Calculated properties

a bilayer of GaSe-type Ga2SSe (S-Ga-Ga-Se from the bottom) on SnS2 midway between AbC AccA and AbC BaaB stacking, sites lettered from the bottom, anions in capitals, strained to a common lattice
functional: HSE06-D3(BJ) on r²SCAN+rVV10 geometries
remark: not checked against measurements
electrostatic potential difference (vacuum above minus vacuum below): 223.1 mV

PtSSe/PtS2 heterobilayer (top/bottom) in AbC/AcB stacking, upper layer S-Pt-Se bottom to top, registry given bottom first, anions in caps, strained to a shared lattice constant a
functional: HSE06-D3(BJ) on r²SCAN+rVV10 geometries
remark: not checked against measurements
electrostatic potential difference (vacuum above minus vacuum below): 846.4 mV

a bilayer of GaSe-type Ga2SSe (Se-Ga-Ga-S from the bottom) on HfS2 in AbC AbbA stacking, sites lettered from the bottom, anions in capitals, strained to a common lattice
functional: rev-vdW-DF2
remark: not checked against measurements
electrostatic potential difference (vacuum above minus vacuum below): -197.0 mV
interlayer shear mode of rigid layers: 15.3 1/cm
LB mode frequency (rigid-layer approximation): 29.5 1/cm

HfSSe/HfS2 heterobilayer (top/bottom) in AbC/BaC stacking, upper layer S-Hf-Se bottom to top, registry given bottom first, anions in caps, strained to a shared lattice constant a
functional: optB86b-vdW
remark: not checked against measurements
electrostatic potential difference (vacuum above minus vacuum below): -29.3 mV
interlayer shear mode of rigid layers: 12.9 1/cm
LB mode frequency (rigid-layer approximation): 30.2 1/cm

bilayer of GaSe-type GaInS2 (S-In-Ga-S from the bottom) on SnSe2 in AbC AccA stacking, registry given bottom first, anions in caps, strained to a shared lattice constant a
functional: rev-vdW-DF2
remark: not checked against measurements
electrostatic potential difference (vacuum above minus vacuum below): 270.2 mV
interlayer shear mode of rigid layers: 14.2 1/cm
LB mode frequency (rigid-layer approximation): 27.6 1/cm

monolayer PtSSe on monolayer ZrS2, S-Pt-Se from the bottom, in the stacking halfway between AbC AbC and AbC BcA, registry given bottom first, anions in caps, strained to a shared lattice constant a
functional: HSE06-D3(BJ) on r²SCAN+rVV10 geometries
remark: not checked against measurements
electrostatic potential difference (vacuum above minus vacuum below): 741.7 mV

AbC–AbbA-stacked parallel van der Waals heterobilayer of GaSe-type InS on SnSe2, registry given bottom first, anions in caps, strained to a shared lattice constant a
functional: rev-vdW-DF2
remark: not checked against measurements
electrostatic potential difference (vacuum above minus vacuum below): 14.9 mV
interlayer shear mode of rigid layers: 16.2 1/cm
LB mode frequency (rigid-layer approximation): 25.8 1/cm

a bilayer of SnSSe (S-Sn-Se from the bottom) on HfSe2 in AbC AbC stacking, sites lettered from the bottom, anions in capitals, strained to a common lattice
functional: HSE06-D3(BJ) on r²SCAN+rVV10 geometries
remark: not checked against measurements
electrostatic potential difference (vacuum above minus vacuum below): 256.3 mV

a bilayer of SnSSe (Se-Sn-S from the bottom) on PtSe2 in AbC CaB stacking, sites lettered from the bottom, anions in capitals, strained to a common lattice
functional: HSE06-D3(BJ) on r²SCAN+rVV10 geometries
remark: not checked against measurements
electrostatic potential difference (vacuum above minus vacuum below): -275.6 mV

antiparallel bilayer of CdI2-type ZnBr2 on PtSe2 midway between AbC AcB and AbC BaC stacking, registry given bottom first, anions in caps, strained to a shared lattice constant a
functional: optB86b-vdW
remark: not checked against measurements
electrostatic potential difference (vacuum above minus vacuum below): 174.3 mV

antiparallel bilayer with MgBr2 over ZrSe2 in the intermediate stacking half-way from AbC AcB to AbC BaC, registry given bottom first, anions in caps, strained to a shared lattice constant a
functional: rev-vdW-DF2
remark: not checked against measurements
electrostatic potential difference (vacuum above minus vacuum below): 123.5 mV

a bilayer of ZrSSe (S-Zr-Se from the bottom) on HfSe2 in AbC AbC stacking, sites lettered from the bottom, anions in capitals, strained to a common lattice
functional: optB86b-vdW
remark: not checked against measurements
electrostatic potential difference (vacuum above minus vacuum below): -51.8 mV
interlayer shear mode of rigid layers: 16.8 1/cm
LB mode frequency (rigid-layer approximation): 32.6 1/cm

bilayer of CdI2-type ZnBr2 on ZrSe2 with parallel layers in AbC/BcA stacking, registry given bottom first, anions in caps, strained to a shared lattice constant a
functional: rev-vdW-DF2
remark: not checked against measurements
electrostatic potential difference (vacuum above minus vacuum below): 60.6 mV
interlayer shear mode of rigid layers: 11.8 1/cm
LB mode frequency (rigid-layer approximation): 29.7 1/cm

antiparallel bilayer of GaSe-type AlS on GaS in AbbA CbbC stacking, registry given bottom first, anions in caps, strained to a shared lattice constant a
functional: HSE06-D3(BJ) on r²SCAN+rVV10 geometries
remark: not checked against measurements
electrostatic potential difference (vacuum above minus vacuum below): 27.9 mV

bilayer of MoSiGeN4 (N-Ge-N-Mo-N-Si-N from the bottom) on WSi2N4 in AbBcBbA AcCbCcA stacking, registry given bottom first, anions in caps, strained to a shared lattice constant a
functional: HSE06-D3(BJ) on r²SCAN+rVV10 geometries
remark: not checked against measurements
electrostatic potential difference (vacuum above minus vacuum below): 581.5 mV

monolayer ZrSSe on monolayer SnSe2, S-Zr-Se from the bottom, in the stacking halfway between AbC AbC and AbC BcA, registry given bottom first, anions in caps, strained to a shared lattice constant a
functional: HSE06-D3(BJ) on r²SCAN+rVV10 geometries
remark: not checked against measurements
electrostatic potential difference (vacuum above minus vacuum below): -70.3 mV

α-In2Se3-like In2S3 homobilayer in AcBbA BcCaB registry (bottom layer tetrahedral side up, top layer tetrahedral side down), 2 GPa out-of-plane compression, bottom-to-top site notation, anions capitalized
functional: HSE06-D3(BJ) on r²SCAN+rVV10 geometries
remark: not checked against measurements; a layer's own planes slip at some shifts, so it may keep its form only by symmetry
electrostatic potential difference (vacuum above minus vacuum below): 32.4 mV

AbC CbA-stacked ZrSSe/ZrS2 heterobilayer with ZrSSe on top, ordered Se-Zr-S from the bottom, registry given bottom first, anions in caps, strained to a shared lattice constant a
functional: rev-vdW-DF2
remark: not checked against measurements
electrostatic potential difference (vacuum above minus vacuum below): 87.5 mV

parallel bilayer of CdI2-type ZnCl2 on GaS midway between AbbA BcA and AbbA CaB stacking, registry given bottom first, anions in caps, strained to a shared lattice constant a
functional: HSE06-D3(BJ) on r²SCAN+rVV10 geometries
remark: not checked against measurements
electrostatic potential difference (vacuum above minus vacuum below): 63.4 mV

untwisted (0°) GaSe bilayer with AbbA BccB interlayer registry, ε_biaxial = +2%, registry given bottom first, anions in caps
functional: rev-vdW-DF2
remark: not checked against measurements
electrostatic potential difference (vacuum above minus vacuum below): -21.4 mV
interlayer shear mode of rigid layers: 14.0 1/cm
LB mode frequency (rigid-layer approximation): 25.2 1/cm
ΔV (electrostatic potential averaged over atomic sites, top layer − bottom layer): -22.9 mV

bilayer of GaSe-type GaInTe2 (Te-Ga-In-Te from the bottom) midway between AbbA BccB and AbbA CaaC stacking, stacking written from the bottom layer up, anion sites capitalized
functional: rev-vdW-DF2
remark: not checked against measurements
electrostatic potential difference (vacuum above minus vacuum below): -165.5 mV

bilayer of GaSe-type Ga2SeTe (Te-Ga-Ga-Se from the bottom) on SnSe2 midway between AbC AbbA and AbC BccB stacking, registry given bottom first, anions in caps, strained to a shared lattice constant a
functional: HSE06-D3(BJ) on r²SCAN+rVV10 geometries
remark: not checked against measurements
electrostatic potential difference (vacuum above minus vacuum below): -225.9 mV

bilayer of BiTeI (Te-Bi-I from the bottom) in AbC BaC stacking, stacking written from the bottom layer up, anion sites capitalized
functional: rev-vdW-DF2
remark: not checked against measurements
electrostatic potential difference (vacuum above minus vacuum below): -811.7 mV
interlayer shear mode of rigid layers: 12.1 1/cm
LB mode frequency (rigid-layer approximation): 21.1 1/cm

parallel bilayer of MgCl2 on SnS2 midway between AbC AbC and AbC BcA stacking, registry given bottom first, anions in caps, strained to a shared lattice constant a
functional: HSE06-D3(BJ) on r²SCAN+rVV10 geometries
remark: not checked against measurements
electrostatic potential difference (vacuum above minus vacuum below): 62.2 mV

bilayer of α-In2Se3-type Al2Se3 (fourfold side down) in AbBcA BaAcB stacking, stacking written from the bottom layer up, anion sites capitalized
functional: rev-vdW-DF2
remark: not checked against measurements; rough, as the gap is nearly or fully closed
electrostatic potential difference (vacuum above minus vacuum below): -3306.1 mV
interlayer shear mode of rigid layers: 13.6 1/cm
LB mode frequency (rigid-layer approximation): 26.3 1/cm

two-layer ZrSSe-on-GaSe stack in AbbA BcA order, Se-Zr-S from the bottom within ZrSSe, registry given bottom first, anions in caps, strained to a shared lattice constant a
functional: optB86b-vdW
remark: not checked against measurements
electrostatic potential difference (vacuum above minus vacuum below): -70.3 mV
interlayer shear mode of rigid layers: 16.0 1/cm
LB mode frequency (rigid-layer approximation): 31.0 1/cm